First-principles data

Within PET-MAD-S 1.6 (machine-learned potential), HfW3N4 (space group C2/m) is found to have a bulk modulus of 308 GPa.
CdBiO2F (space group P21/m) was studied in r2SCAN+D3(BJ), where its volume equals 16.0 Å³ per atom.